Computed values

| Compound | Space group | Case | Theory | Remark | Isotropic hyperfine interaction with the oxygen-17 nucleus [MHz] | ¹⁷O anisotropic HFCC A$_{aniso}$ (A∥ = A$_{iso}$ + 2A_aniso) [MHz] | ¹⁷O C$_Q$ [MHz] | Integrated spin magnetization in the atom's Voronoi volume [electrons] |
|---|---|---|---|---|---|---|---|---|
| o-HfO$_2$ | Pca2$_1$ | substitutional W on the Hf site, charge 0, spin 1, about C1 symmetry, nucleus: O with 1 W at 2.09 Å and 3 Hf at 2.13 to 2.25 Å, 2.09 Å from the atom with the most spin | DD-PBE0 on HSE06 geometries | the electron may be partly the host's own | 0.91 | 2.56 | -2.65 | 0.058 |
| alpha-Al$_2$O$_3$ | R$\bar{3}$c | substitutional Pt on the Al site, charge -2, spin 1/2, about C1 symmetry, nucleus: O with 4 Al at 1.86 to 2.01 Å, 2.9 Å from the atom with the most spin | DD-PBE0 on HSE06 geometries | this charge is never the stable one | -19.0 | -3.42 | 2.38 | 0.029 |